DFT results

crystal  case  theory  minimum Co-Ir distance from the solute [Å]  Q_Bader(Co solute) [e]  Hirshfeld magnetic moment of the Co solute [Bohr magnetons]  Voronoi volume VV of solute Co [Å3]
Co at the Σ3 (112)[1-10] symmetric tilt grain boundary in fcc Ir  most stable site, one solute atom per 0.72 nm²  r2SCAN  2.67  0.60  1.95  13.9